Simulation summary

With rVV10, we obtain for AlGaTe2 (Cm) (remark: without LO-TO splitting) a maximum zone-center phonon frequency (no LO-TO splitting) of 358 cm^-1.